Simulation summary

CaB2Se4 (I4/m) / PBEsol / electron effective mass 0.87 electron masses
Ta2NbB4 (Immm) / PET-OMat-S (machine-learned potential) / formation energy -0.78 eV per atom
CsCrTe2 (R3m), +1% isotropic strain within the (0001) plane / PBEsol+SOC / calculated band gap 0.34 eV
Fe2CuPdTe8 (C2/m) / r2SCAN (remark: doubtful: it includes the strain energy of another functional's geometry) / formation energy -0.06 eV per atom
LaPdPb2 (Cmcm), fixed LaPdSn2 cell / HSE12+SOC / calculated band gap 0.00 eV
MnS (P6_3mc), fixed MgS cell / PBEsol / density of states within about 0.2 eV of the Fermi level 0.286 states/eV per atom / mean Fermi velocity 1.344 10⁵ m/s / spin polarisation near the Fermi level -64.48 % / largest spin moment on one atom 4.362 μB; vs measured: unstrained MnS (wurtzite, P63mc): ordered moment 5 μB (for Mn)
SrFeBi2O6 (R3) / PBEsol+U / largest spin moment on one atom 4.086 μB
CdHg5S2Te4 (P3m1) / SG4 / lowest optical phonon at the zone centre (negative if imaginary) 14.77 cm⁻¹